{"compound": "NiSi(010) (clean surface, Pnma indexing, b = shortest axis)", "system": "surface Ni atom (bonded to 4 Si, and to C and Al of the adsorbate; 0.3 Å above the adsorbate-free surface's top heavy atom) beside intact adsorbed AlMe2Cl, adsorption density 0.89 nm⁻²", "method": "r2SCAN on r2SCAN+rVV10 geometries", "remark": "the thin slab distorts; the surface is metastable, as it has a lower form; at best metastable, as a reacted form is lower", "Bader charge of Ni (ground state) [e]": -0.41, "Bader charge of Ni (with the core hole, counting its charge) [e]": -0.02}
{"compound": "bare NiAl(110)", "system": "surface Ni atom (bonded to 6 Al and 4 Ni, and to O of the adsorbate; 0.2 Å below the adsorbate-free surface's top heavy atom) beside reacted N2O (split into N2 (on Ni) and O (on Al and Ni)), coverage 1.08 per nm²", "method": "r2SCAN on r2SCAN+rVV10 geometries", "remark": "other products may be lower", "Bader charge of Ni (ground state) [e]": -1.14, "Bader charge of Ni (with the core hole, counting its charge) [e]": -0.50}